Calculated properties

rev-vdW-DF2//r2SCAN+rVV10 run on SiH2(NEt2)2 adsorbed on amorphous HfO2 with 6.7 OH per nm², molecularly adsorbed at 0.42 per nm² (remark: not checked against measurements; one small patch, and a learned potential made the glass) finished: ΔE_ads (negative means binding) = -1.11 eV
HSE06-D3//r2SCAN+rVV10 run on adsorbed CO on Si(111):H with every surface Si site bearing one H, molecularly adsorbed at 0.87 per nm² (remark: not checked against measurements) finished: ΔE_ads (negative means binding) = -0.11 eV